Calculated properties

Within r2SCAN+SOC, the (100) surface of CaZrP (P4/nmm) (6.2 Å film) (remark: doubtful: it includes the strain energy of another functional's geometry) is found to have a surface energy of 1.29 J/m².

Within PBEsol, C1 Ge1 Si1(110) (I4₁md, #109) (4.7 Å film) is found to have a surface energy of 1.18 J/m².

Cu1 Mg3 Si2 Y3(10-10) (P-62m, #189) (18.5 Å film) was studied in PBEsol, where its surface energy equals 1.41 J/m².

Within PET-OMat-S (machine-learned potential), Cu3 Nb2 O8(010) (P-1, #2) (14.4 Å film) (remark: not the ground state) is found to have a surface energy of 1.81 J/m².